Simulation summary

| formula | space group | case | method | remark | formation energy [eV] |
|---|---|---|---|---|---|
| strontium tin phosphide SrSnP | P4/nmm, tetragonal | neutral Sn_i center, 24 atoms per supercell, pure elements as reference | DFT (r2SCAN) | doubtful: it includes the strain energy of another functional's geometry | 2.19 |
| sillimanite (Al2SiO5) | - | neutral V_Al center (4-fold site), 32 atoms per supercell, pure elements as reference | DFT (r2SCAN) | - | 13.26 |